First-principles data

Formula, Symmetry, Case, Theory, Remark, Result
chalcopyrite ZnSnN2, I-42d, Sn vacancy, r2SCAN with HSE06 band edges, further charges may be stable, number of unpaired electrons (q = +2) 0.00; number of unpaired electrons (q = +1) 1
Mg2HgS3, Fdd2, "Al atom occupying a Mg lattice site (Al(Mg)), Wyckoff position 8a (0, 0, 0)", r2SCAN with HSE06 band edges, further charges may be stable, number of unpaired electrons (q = +1) 0.00; number of unpaired electrons (q = 0) 1
Cs2HfF6, P-3m1, S on F's site, r2SCAN with HSE06 band edges, further charges may be stable, number of unpaired electrons (q = +3) 0.00; number of unpaired electrons (q = +1) 0.00; number of unpaired electrons (q = 0) 1; number of unpaired electrons (q = -1) 0.00
Nb2Pd3Se8, Pbam, "Se vacancy (V(Se)), Wyck. 4h, x/a = 0.07, y/b = 0.38, z/c = 0.5", r2SCAN with HSE06 band edges, -, number of unpaired electrons (q = +1) 1; number of unpaired electrons (q = 0) 0.00